Calculated properties

| Formula | Symmetry | Case | Method | Result |
|---|---|---|---|---|
| trigonal Sc₃In₃Ga₂BAl₃N₁₂ | P3 | - | DFT-LDA | V/N 12 Å³/atom |
| monoclinic BiSbTe₃ | P2/m | isolated sheet, 2 layers | PBE+D3 | IP 4.8 eV |